Computed values

* reaction MoCpN(CO)2* → MoN(CO)2* + (Cp)* on Mo(110): harmonic transition-state theory on r2SCAN+rVV10//rev-vdW-DF2 (remark: the same calculation in rev-vdW-DF2 missed its lab check on barriers; only an estimate, as no saddle converged) log10 of the forward rate constant in s⁻¹ at 200 °C -10.8, log10 of the forward rate constant in s⁻¹ at 300 °C -6.6, log10 of the forward rate constant in s⁻¹ at 400 °C -3.6, log10 of the reverse rate constant in s⁻¹ at 300 °C, per site at unit coverages -2.2
* the reaction Si(CH3)2(N(C(CH3)(NCH3))(CH3))* → Si(CH3)(N(C(CH3)(NCH3))(CH3))* + CH3* on Ru(0001): harmonic transition-state theory on RPBE//rev-vdW-DF2 log10 of the forward rate constant in s⁻¹ at 200 °C 9.7, log10 of the forward rate constant in s⁻¹ at 300 °C 10.3, log10 of the forward rate constant in s⁻¹ at 400 °C 10.7, log10 of the reverse rate constant in s⁻¹ at 300 °C, per site at unit coverages 5.3